First-principles data

- S1 Zn1 (space group Fm$\bar{3}$m), external pressure of 12 GPa: GGA-PBEsol enthalpy relative to the R3m phase 42.34 meV/atom
- NaTaS3 (space group C2/m), at 2 GPa: MACE-MPA-0 (machine-learned potential) enthalpy relative to the R3m phase -147.1 meV/atom
- Li2 Mn1 O8 V3 (space group R$\bar{3}$m), external pressure of 2 GPa: AM05+U (remark: doubtful: it includes the strain energy of another functional's geometry) enthalpy relative to the R3m phase 12.57 meV/atom
- 1T-WS2 (space group P-3m1), at 0.5 GPa: PET-OMat-S (machine-learned potential) (remark: doubtful: it includes the strain energy of another functional's geometry) enthalpy relative to the R3m phase 278.7 meV/atom
- Hf1 O3 Sr1 (space group P4mm), external pressure of 10 GPa: GGA-PBEsol enthalpy relative to the R3m phase -0.010 meV/atom